Simulation summary

NbCu intermetallic (P4/mmm, tetragonal) / DFT (PBEsol) / volume 14.5 Å³ per atom
Ir3CuAl4 intermetallic (I4/mmm, tetragonal), I4/mmm order with 50% unlike pairs / r²SCAN+SOC (remark: doubtful: it includes the strain energy of another functional's geometry) / energy relative to the P4/mmm order -1.500 meV/atom